First-principles data

| Compound | Space group | Functional | Result |
|---|---|---|---|
| CsAcTa2O7 | P4/mmm | r2SCAN | hole eff. mass (ab plane) 1.8 m₀ |
| NaTbSnCl6 | P-31c | r²SCAN+rVV10 | hole eff. mass (ab plane) 0.75 m₀; c-axis hole effective mass 0.73 m₀ |
| CmMnPO | P4/nmm, tetragonal | r2SCAN | hole eff. mass (ab plane) 0.54 m₀; c-axis hole effective mass 20 m₀ |
| C16H13FN2O6 | P21 | r²SCAN+rVV10 | hole band mass in a direction inclined at 3° to [100] 27 m₀ |
| Sr₂CeThN₄ (strontium cerium thorium nitride) | P2/m, monoclinic | r2SCAN | hole eff. mass (b direction) 0.84 m₀; hole effective mass at 8° from the a* axis 0.94 m₀; hole effective mass mh* at 8° from [001] 1.8 m₀ |
| Cs2ZrBr5Cl | I4mm | r²SCAN+rVV10 | hole eff. mass (ab plane) 1.1 m₀; c-axis hole effective mass 8.9 m₀ |
| C4H7BrINS2 | Cc | r²SCAN+rVV10 | hole band mass in a direction inclined at 2° to [100] 1.9 m₀; hole eff. mass (b direction) 2.8 m₀; mh* (2° from c*) 19 m₀ |
| K2IF | P4/nmm | r²SCAN+rVV10 | hole eff. mass (ab plane) 2.1 m₀; c-axis hole effective mass 16 m₀ |
| Ba2FeScAsO3 | P4/nmm | r2SCAN | hole eff. mass (ab plane) 1.0 m₀ |
| Al₂GeCl₈ | C2/m, monoclinic | r²SCAN+rVV10 | effective mass of holes normal to the (100) plane 2.2 m₀; hole eff. mass (b direction) 7.8 m₀; c-axis hole effective mass 16 m₀ |
| RbGaCl₄ (rubidium tetrachlorogallate) | Pnma, orthorhombic | r²SCAN+rVV10 | hole eff. mass (b direction) 2.0 m₀; c-axis hole effective mass 30 m₀; hole effective mass along a 42 m₀ |
| K₃Tb₂DySe₆ (potassium terbium dysprosium selenide) | C2/m, monoclinic | r²SCAN+rVV10 | hole eff. mass (b direction) 0.50 m₀; hole effective mass along a 0.50 m₀; out-of-plane hole effective mass (⊥ ab) 2.9 m₀ |
| Lu3SCl7 | P3m1 | r²SCAN+rVV10 | c-axis hole effective mass 3.2 m₀ |
| RbCrSe₂ (rubidium chromium selenide) | R3̄m, rhombohedral | r²SCAN+rVV10 | hole eff. mass (ab plane) 1.4 m₀; c-axis hole effective mass 6.4 m₀ |
| Ba3ZnNb2O9 | P-3m1 | r2SCAN | hole eff. mass (ab plane) 1.7 m₀; c-axis hole effective mass 1.8 m₀ |
| Sr₄LaO₁₀B₃ | Cm, monoclinic | r2SCAN | hole eff. mass (b direction) 3.5 m₀; hole effective mass at 26° from the a* axis 3.9 m₀; hole effective mass mh* at 26° from [001] 19 m₀ |